Computed values

At the HSE06 on r²SCAN geometries level, an In atom (neighbours O at 2.10, 2.10, 2.19, 2.21, 2.22 and 2.35 Å; nearest metal In at 3.23 Å; 4.65 Å from the defect) at an O vacancy with one H 2.4 Å away (charge 0; as H on metal; the missing O was bonded to 2 In and 1 Zn; the metals nearest to the vacant site are In at 1.9 Å, In at 2.3 Å, Zn at 2.4 Å, In at 3.2 Å and Zn at 3.3 Å) in InGaZnO4 in a low-density amorphous state at 5.53 g/cm³ (remark: not checked against measurements; a learned potential made the glass; this method's Ga and In couplings were 30 to 70% too small in two measured radicals; the isotropic part lacks core polarization; this form is never the stable one in HSE06) shows an isotropic part of the ¹¹⁵In hyperfine tensor of 71.6 MHz, a ¹¹⁵In hyperfine coupling tensor principal component (smallest in magnitude) of 70.5 MHz, a ¹¹⁵In HFCC (intermediate-magnitude principal component) of 71.0 MHz and a principal hyperfine parameter Aii of ¹¹⁵In (largest in magnitude) of 73.3 MHz. According to transition-state theory on rev-vdW-DF2//r²SCAN+rVV10, the reaction SbH3(g) → SbH2* + H* (dissociative adsorption; SbH2 goes to the In atom and H to the P atom) at two bonded surface atoms (bare In and bare P) on clean (110)-oriented InP surface (1.47 nm² cell) (remark: r2SCAN+rVV10 missed its lab check on barriers) has a log10(r/s⁻¹) per free site from the gas at 1 Torr and 400 °C of -0.1, a log10(r/s⁻¹) per free site from the gas at 1 Torr and 550 °C of 0.5, a log10(r/s⁻¹) per free site from the gas at 1 Torr and 700 °C of 0.9, a log10 k for the surface reaction of the adsorbed reactant (k in s⁻¹, 400 °C) of 6.3, a log10 k for the surface reaction of the adsorbed reactant (k in s⁻¹, 550 °C) of 7.5 and a log10 k for the surface reaction of the adsorbed reactant (k in s⁻¹, 700 °C) of 8.3. At the r²SCAN molecular dynamics level, one impact of a neutral 50 eV Ar atom on monolayer MoS2 (incident at 55° from the normal, on a line that passes 1.18 Å from S at the top and 1.53 Å from S at the top, slab at 0 K, depths below the host's highest atom, negative above it) (remark: one trajectory, not a mean) shows a r(projectile–nearest atom) at t = 0.8 fs of 3.73 Å, a r(projectile–nearest atom) at t = 5 fs of 3.36 Å, a r(projectile–nearest atom) at t = 9.2 fs of 3.10 Å, a r(projectile–nearest atom) at t = 13.4 fs of 2.96 Å, a r(projectile–nearest atom) at t = 17.6 fs of 2.41 Å and a r(projectile–nearest atom) at t = 21.9 fs of 1.91 Å. According to PBEsol ΔSCF on r²SCAN geometries, an O atom (bonded to 3 Ti at 2.18 to 2.19 Å and 2 Zr at 2.27 to 2.36 Å; 2.9 Å from the defect's centre; 1.3 Å outside the electrode's outer plane that the polarization points away from) at H on O's site (1.2 Å outside the electrode's outer plane that the polarization points away from) in a stack of orthorhombic Hf0.5Zr0.5O2 thin film between (111)-oriented TiN electrodes, with 5.6 additional oxygen atoms per square nanometer (remark: atoms' shifts narrowly missed their lab check; one small model of the interface; the oxide has a head-to-head domain wall; the oxide's binding energies are probably too high) has an O 1s core-electron binding energy (CEBE) from the Fermi level, with one-line calibration to experiment of 531.49 eV. At the B3LYP-D4/C-PCM level, the aqueous-phase TS2 for Ga-O bond dissociation of the Ga silicate cluster Ga(OH)2(H2O)-OSi(OH)3 by H3PO4 (3 further explicit waters, etchant at 1 mol/L, a path on which the metal first binds the new group; at this point: H transfer) shows a Ga–O distance to the leaving group of 1.843 Å and a magnitude of the imaginary wavenumber of 499 1/cm. According to r²SCAN+rVV10, the removal of one surface atom as SnBr4(g) on hydroxylated rutile SnO2(110), with 4.7 terminal OH and 4.7 bridging OH per nm², after replacing 7.0 OH per nm² by Br (1.29 nm² cell) (remark: not checked against measurements; an upper bound; sensitive to the slab's thickness) has a lowest-energy removal cost among the sites examined, any ligands taken off the surface of 5.31 eV. According to optB88-vdW//rev-vdW-DF2, the ring species C(CH3)CH2CH2CH2CH adsorbed on HfSi(210) with Si as the outermost layer (b axis shortest, a axis longest) (remark: the same calculation in rev-vdW-DF2 missed its lab check) has an adsorption energy (negative values indicate binding) of -1.01 eV and a ΔE_form (ref. CH4(g) and H2(g)) of 4.23 eV. At the rev-vdW-DF2 on r²SCAN+rVV10 geometries level, the reaction Nb-O + HF → Nb-F + H-O of one molecule with one Nb-O bond in amorphous Nb2O5 (at one 1.83 Å bond picked as typical, with the attacked Nb bonded to 5 O, and the leaving O to 2 Nb at an angle of 136° to the bond) (remark: the same calculation in r2SCAN+rVV10 missed its lab check on reaction energies; a learned potential made the glass; other bonds change too; the search is unsure in glasses with a metal; the attacked bond doesn't fully break) shows a product-state energy with the free molecule plus empty glass as the zero of energy (negative = more stable) of -0.36 eV. At the DD-PBE0 on HSE06 geometries level, Re on Si's site in α-quartz SiO2 in P3221 (charge +2, spin 1/2, about C2 symmetry, nucleus: Re with 4 O at 1.77 Å, part of the defect and with the most spin) shows an integrated spin magnetization in the atom's Voronoi volume of 0.677 electrons. At the rev-vdW-DF2 level, adsorbed SiClI on Sc–Si-terminated ScSi(010) (lattice constants ordered c < a < b) shows a q_Bader(ads) of -1.19 e, an adsorption-induced work function change at a coverage of one adsorbate per 1.16 nm² of 1.28 eV and a highest harmonic wavenumber of the adsorbate of 393 1/cm. At the r²SCAN+rVV10 level, diamond(111), with one H on each top C atom, after replacing 9.1 H per nm² by F (0.88 nm² cell) shows a N_broken (back bonds, per cell) of 0. At the DFT (r2SCAN) level, GaP (F-43m) with Cd on 6.25% of the Ga sites (1.5×10²¹ cm⁻³) (periodic array of neutral dopants, at the undoped r2SCAN lattice, no spin-orbit coupling) (remark: the same calculation in HSE06 missed its lab check) shows a calculated host band gap change from the same number of free holes alone (jellium countercharge, no dopant atoms) of 0.047 eV, a Drude effective mass of the pure host with as many valence-band holes on a homogeneous negative background of 0.488 m₀ and an unscreened plasma energy Ep of the host crystal with the same hole density compensated by jellium instead of dopant ions of 2.09 eV.